DFT results

trigonal RuAlAcO₆ in P3̄1c | r2SCAN | largest spin moment within a sphere: 1.01 μB
tetragonal CuF in I4₁/amd | r2SCAN | mean Bader basin volume (Cu): 13.5 Å³ | mean Bader basin volume (F): 14.1 Å³
Ce2PuS6 in Immm | r2SCAN | mean Bader charge (Ce): 1.99 e | mean Bader charge (Pu): 2.00 e | mean Bader charge (S): -1.00 e
monoclinic Cu₃SrBa₂F₁₄ in C2/c | HSE06 | calculated band gap: 2.0 eV